DFT results

Crystal  Space group  Method  Result
YSc2Ru  Immm, #71  r2SCAN  Im ε_inter at ħω = 0.5 eV 38; Im ε_inter at ħω = 0.75 eV 31; Im ε_inter at ħω = 1 eV 26; Im ε_inter at ħω = 1.25 eV 25; Im ε_inter at ħω = 1.5 eV 22; Im ε_inter at ħω = 2 eV 14
RhPd2Pt  P63/mmc, #194  r2SCAN  Im ε_inter at ħω = 3 eV 12; Im ε_inter at ħω = 5 eV 4.3
Ca5Zn2Sn5  Immm, #71  r2SCAN  Im ε_inter at ħω = 0.5 eV 33; Im ε_inter at ħω = 0.75 eV 19; Im ε_inter at ħω = 1 eV 13; Im ε_inter at ħω = 1.25 eV 15; Im ε_inter at ħω = 1.5 eV 18; Im ε_inter at ħω = 2 eV 21
Sc6As3Se2S  C2/m  r2SCAN  Im ε_inter at ħω = 3 eV 7.9; Im ε_inter at ħω = 5 eV 9.0
L12 FePt3  -  r2SCAN  Im ε_inter at ħω = 3 eV 17; Im ε_inter at ħω = 5 eV 5.3
Sc2MgRh  P4/mmm, #123  r2SCAN  Im ε_inter at ħω = 3 eV 7.6; Im ε_inter at ħω = 5 eV 9.2
ScRhCuSi2  I-4m2  r2SCAN  Im ε_inter at ħω = 0.5 eV 59; Im ε_inter at ħω = 0.75 eV 46; Im ε_inter at ħω = 1 eV 31; Im ε_inter at ħω = 1.25 eV 24; Im ε_inter at ħω = 1.5 eV 17; Im ε_inter at ħω = 2 eV 14
Ca4IrGa3  Pmm2, #25  r2SCAN  Im ε_inter at ħω = 3 eV 9.8; Im ε_inter at ħω = 5 eV 4.4
Mg2Zn3Al  R-3m  r2SCAN  Im ε_inter at ħω = 0.5 eV 125; Im ε_inter at ħω = 0.75 eV 112; Im ε_inter at ħω = 1 eV 79; Im ε_inter at ħω = 1.25 eV 48; Im ε_inter at ħω = 1.5 eV 44; Im ε_inter at ħω = 2 eV 26
Zr4As3  I-43d, #220  r2SCAN  Im ε_inter at ħω = 0.5 eV 35; Im ε_inter at ħω = 0.75 eV 36; Im ε_inter at ħω = 1 eV 43; Im ε_inter at ħω = 1.25 eV 37; Im ε_inter at ħω = 1.5 eV 28; Im ε_inter at ħω = 2 eV 17
LaCuIn  P-62m, #189  r2SCAN  Im ε_inter at ħω = 0.5 eV 54; Im ε_inter at ħω = 0.75 eV 40; Im ε_inter at ħω = 1 eV 41; Im ε_inter at ħω = 1.25 eV 39; Im ε_inter at ħω = 1.5 eV 27; Im ε_inter at ħω = 2 eV 25
Sr2PdPt4Sn3  P-4m2, #115  r2SCAN  Im ε_inter at ħω = 0.5 eV 76; Im ε_inter at ħω = 0.75 eV 35; Im ε_inter at ħω = 1 eV 25; Im ε_inter at ħω = 1.25 eV 21; Im ε_inter at ħω = 1.5 eV 17; Im ε_inter at ħω = 2 eV 13
Ta3Au4  I4/mmm, #139  r2SCAN  Im ε_inter at ħω = 0.5 eV 52; Im ε_inter at ħω = 0.75 eV 39; Im ε_inter at ħω = 1 eV 34; Im ε_inter at ħω = 1.25 eV 33; Im ε_inter at ħω = 1.5 eV 25; Im ε_inter at ħω = 2 eV 20
HfNi5B2  Immm, #71  r2SCAN  Im ε_inter at ħω = 3 eV 12; Im ε_inter at ħω = 5 eV 7.2
Sr3Y3MgTe8  R-3m, #166  r2SCAN+rVV10  Im ε_inter at ħω = 0.5 eV 0.21; Im ε_inter at ħω = 0.75 eV 0.05; Im ε_inter at ħω = 1 eV 0.61; Im ε_inter at ħω = 1.25 eV 0.62; Im ε_inter at ħω = 1.5 eV 0.18; Im ε_inter at ħω = 2 eV 0.50
SrYMg6  Amm2  r2SCAN  Im ε_inter at ħω = 3 eV 7.3; Im ε_inter at ħω = 5 eV 2.9
Ca2Zn5Al3  P-4m2, #115  r2SCAN  Im ε_inter at ħω = 3 eV 14; Im ε_inter at ħω = 5 eV 4.4
Hf4ZrGa  C2/m  r2SCAN  Im ε_inter at ħω = 0.5 eV 87; Im ε_inter at ħω = 0.75 eV 60; Im ε_inter at ħω = 1 eV 46; Im ε_inter at ħω = 1.25 eV 41; Im ε_inter at ħω = 1.5 eV 33; Im ε_inter at ħω = 2 eV 21
Y4SbTe2S  P2/m, #10  r2SCAN+rVV10  Im ε_inter at ħω = 3 eV 6.0; Im ε_inter at ħω = 5 eV 8.4
Pd8Al2S  C2/m, #12  r2SCAN  Im ε_inter at ħω = 3 eV 13; Im ε_inter at ħω = 5 eV 5.8
WNi2Cu  P4/mmm, #123  r2SCAN  Im ε_inter at ħω = 0.5 eV 74; Im ε_inter at ħω = 0.75 eV 62; Im ε_inter at ħω = 1 eV 48; Im ε_inter at ħω = 1.25 eV 48; Im ε_inter at ħω = 1.5 eV 36; Im ε_inter at ħω = 2 eV 22
LaCuAl11  C2/m, #12  r2SCAN  Im ε_inter at ħω = 3 eV 13; Im ε_inter at ħω = 5 eV 4.2
Hf2TiNi3  Pmmn, #59  r2SCAN  Im ε_inter at ħω = 0.5 eV 65; Im ε_inter at ħω = 0.75 eV 49; Im ε_inter at ħω = 1 eV 37; Im ε_inter at ħω = 1.25 eV 29; Im ε_inter at ħω = 1.5 eV 26; Im ε_inter at ħω = 2 eV 19
TiPd8Ge2  C2/m, #12  r2SCAN  Im ε_inter at ħω = 3 eV 15; Im ε_inter at ħω = 5 eV 6.6